Calculated properties

We ran r²SCAN+rVV10 on Rb3CaCe3Se8 (space group R-3m, rhombohedral) and found that its mean net atomic charge of Rb from Bader analysis is 0.80 e, its mean net atomic charge of Ca from Bader analysis is 1.49 e, its mean net atomic charge of Ce from Bader analysis is 1.87 e and its mean net atomic charge of Se from Bader analysis is -1.19 e.
When VMoB2 (space group Pmc2_1, orthorhombic) is calculated with r2SCAN, the 400–700 nm absorption cross section per volume of a sphere in water in the small-particle limit is 14 μm²/μm³ and the 700–1350 nm absorption cross section per volume of a sphere in water in the small-particle limit is 5.2 μm²/μm³.
We ran r2SCAN on LaSe2F (space group C2/m, monoclinic) and found that its electron DOS mass m_de is 0.38 m₀, its 300 K effective density of conduction-band states N_C is 5.8e+18 cm^-3, its gap to the next-higher conduction band is 0.89 eV, its valence-band hole effective mass is 0.75 m₀, its effective hole mass for density of states calculations is 1.6 m₀ and its VB effective density of states at 300 K is 5.2e+19 cm^-3.
We ran r2SCAN on Dy5Si3B (space group P6_3/mcm, hexagonal) and found that its number of 5d electrons per dysprosium atom in filled states is 2.1, its Dy 5d-band center vs. E_F (occupied states) is -2.11 eV, its number of 3p electrons per silicon atom in filled states is 3.1, its Si 3p-band center vs. E_F (occupied states) is -1.87 eV, its number of 2p electrons per boron atom in filled states is 2.3 and its B 2p-band center vs. E_F (occupied states) is -1.29 eV.
We ran r²SCAN+U on BiCu2O4 (space group Fddd, orthorhombic) and found that its density of states at the Fermi energy is 0.27 per eV per atom.
When In2SiSeS2 (space group P-1) is calculated with r²SCAN+rVV10, the effective hole mass for density of states calculations is 1.7 m₀, the VB effective density of states at 300 K is 5.6e+19 cm^-3 and the ΔE(VB1–VB2) is 0.23 eV.
When HfTa4Nb (space group P-3m1, trigonal) is calculated with r2SCAN, the nearest-neighbour Ta–Ta distance is 2.88 Å and the minimum hafnium–niobium bond distance d_min is 2.89 Å.
We ran r2SCAN on Rb6Zn2O5 (space group C2/m, monoclinic) and found that its CBM effective mass is 0.41 m₀.
We ran r²SCAN+U+rVV10 on CsTiBr4 (space group C2/c, monoclinic) and found that its CBM effective mass is 20.00 m₀.
When AgAu6Sn2 (space group C2/m, monoclinic) is calculated with r2SCAN, the interband part of Im ε(ω) at a photon energy of 3 eV is 7.9 and the interband part of Im ε(ω) at a photon energy of 5 eV is 5.0.
When NaC3H2O3N3·H2O (space group P-1, triclinic) is calculated with r²SCAN+rVV10, the m_e*[100] is 2.7 m₀ and the effective electron mass along c* is 12 m₀.
We ran r2SCAN on SrNiGe (space group Pnma) and found that its plasma energy ħω_p is 2.50 eV, its rms electron group velocity at E_F is 3.17 ×10⁵ m/s, its resistivity–mean free path product (ρλ) is 26.1 ×10⁻¹⁶ Ω m², its minimum plasma frequency is 1.64 eV, its maximum plasma frequency is 3.02 eV and its ρλ product along the best axis is 19.3 ×10⁻¹⁶ Ω m².
When Rh2Pt4Sb (space group C2/m, monoclinic) is calculated with r2SCAN, the plasma energy ħω_p is 3.33 eV, the rms electron group velocity at E_F is 2.51 ×10⁵ m/s, the resistivity–mean free path product (ρλ) is 12.6 ×10⁻¹⁶ Ω m², the minimum plasma frequency is 2.46 eV, the maximum plasma frequency is 3.82 eV and the ρλ product along the best axis is 10.2 ×10⁻¹⁶ Ω m².
When BaB2S6 (space group Cmce, orthorhombic) is calculated with r2SCAN, the CBM effective mass is 1.50 m₀.
We ran r2SCAN on Ra2LuPaO6 (space group Fm-3m, cubic) and found that its hull distance is 0.0 meV/atom, its cohesive energy E_c is 6.65 eV per atom, its theoretical density is 9.33 g/cm^3 and its formation energy E_f calculated with spin–orbit coupling (SOC) is -3.595 eV per atom.
When La4Ir (space group I4_1/amd, tetragonal) is calculated with r2SCAN, the plasma energy ħω_p is 2.47 eV, the rms electron group velocity at E_F is 2.97 ×10⁵ m/s, the resistivity–mean free path product (ρλ) is 25.8 ×10⁻¹⁶ Ω m², the minimum plasma frequency is 2.43 eV, the maximum plasma frequency is 2.55 eV and the ρλ product along the best axis is 24.3 ×10⁻¹⁶ Ω m².